DFT results

With MACE-MPA-0 (machine-learned potential), we obtain for InAlO3 [R3c, #161] a formation energy from the elements of -2.4 eV atom⁻¹.
With r2SCAN+rVV10, we obtain for ordered MoS0.5Te1.5 [Imm2, #44] (+1% biaxial strain in (010), no Poisson relaxation) an average electron effective mass of 0.60 m0.